Computed values

Q: What does HSE06 (partly with r²SCAN force constants) + T-matrix and Boltzmann transport give for Li on Si's site in 3C-SiC (F-43m) (charge -1, 2 unpaired electrons, no free-carrier scattering, 1e20 defects/cm³) (remark: the same calculation in r2SCAN missed its lab check on dopants that give free carriers; the defect's scattering is probably a little low; leaves out scattering by the defect's spin or reorientation; may not be converged in the phonon mesh; rough, as its electronic state depends on the k-points)?
A: The lattice thermal conductivity κ_L at 200 K is 347 W/(m·K), the lattice thermal conductivity κ_L at 400 K is 190 W/(m·K) and the lattice thermal conductivity κ_L at 600 K is 136 W/(m·K).

Q: What does HSE06 (partly with r²SCAN force constants) + T-matrix and Boltzmann transport give for Cr replacing Al in AlN (charge state 0, 3 unpaired spins, defect concentration 1e20 cm⁻³, isotropic average) (remark: the same calculation in r2SCAN missed its lab check; leaves out scattering by the defect's spin or reorientation; from a small supercell, whose images affect the defect strongly; the force constants are rough)?
A: The lattice thermal conductivity κ_L at 200 K is 196 W/(m·K), the lattice thermal conductivity κ_L at 400 K is 111 W/(m·K) and the lattice thermal conductivity κ_L at 600 K is 79.4 W/(m·K).

Task: estimate the r²SCAN + T-matrix and Boltzmann transport result for interstitial Fe in beta-Si3N4 (P63/m) (neutral, 2 unpaired electrons, 1e20 defects/cm³, averaged over directions) (remark: this method missed its lab check; leaves out scattering by the defect's spin or reorientation; may not be converged in the phonon mesh; this method makes the pure crystal's conductivity far too high; rough, as an atom is too loosely held to be harmonic).
Answer: lattice thermal conductivity κ_L at 200 K 179 W/(m·K), lattice thermal conductivity κ_L at 400 K 93.3 W/(m·K) and lattice thermal conductivity κ_L at 600 K 62.3 W/(m·K)

Task: estimate the r²SCAN + T-matrix and Boltzmann transport result for Rh replacing Ge in zinc-blende Ge0.5Si0.5 (F-43m, #216) (ordered approximant, 1×10²⁶ neutral defects/m³, unpaired electrons per defect: 1) (remark: this method missed its lab check; leaves out scattering by the defect's spin or reorientation; rough, as its electronic state depends on the k-points; the real, disordered material conducts heat much less well).
Answer: lattice thermal conductivity κ_L at 200 K 39.7 W/(m·K), lattice thermal conductivity κ_L at 400 K 27.0 W/(m·K) and lattice thermal conductivity κ_L at 600 K 21.5 W/(m·K)

Task: estimate the HSE06 (partly with r²SCAN force constants) + T-matrix and Boltzmann transport result for Ga replacing Zn in ZnTe (net charge +1 per defect, number density 1 x 10^20/cm^3, scattering by free charge carriers excluded) (remark: the same calculation in r2SCAN missed its lab check on dopants that give free carriers; the defect's scattering is probably a little low).
Answer: lattice thermal conductivity κ_L at 200 K 26.6 W/(m·K), lattice thermal conductivity κ_L at 400 K 12.0 W/(m·K) and lattice thermal conductivity κ_L at 600 K 7.23 W/(m·K)